Calculated properties

At the PET-OMat-S (machine-learned potential) level, Mg2ZnSb2 (space group Ibam, No. 72) shows an E_f of -0.2 eV atom⁻¹.